First-principles data

Calculations on polar Pca2₁ Hf0.5Zr0.5O2 with cation-site fractions of 3.12% Zn and 3.12% W (stress-free, one quasi-random Hf15Zr15ZnWO64 cell, single domain, axis 1 the long one and 3 along the polarization as counted from fluorite) with DFT (LDA) (remark: not checked against measurements) yield a d33 of -3.0 pm/V, a d31 of -2.2 pm/V, a d32 of -2.1 pm/V, a d15 of -2.3 pm/V, a d24 of 8.0 pm/V and a film piezoelectric modulus d33,f under substrate clamping, along c of -4.45 pm/V.
With DFT-r2SCAN, we obtain for polar Pca2₁ HfO2 with cation-site fractions of 6.25% Mg and 6.25% Mo (stress-free, one quasi-random Hf28Mg2Mo2O64 cell, single domain, axis 1 the long one and 3 along the polarization as counted from fluorite) (remark: not checked against measurements) a d33 of -1.9 pm/V, a d31 of -8.3 pm/V, a d32 of -1.5 pm/V, a d15 of -5.8 pm/V, a d24 of 7.5 pm/V and a film piezoelectric modulus d33,f under substrate clamping, along c of -4.04 pm/V.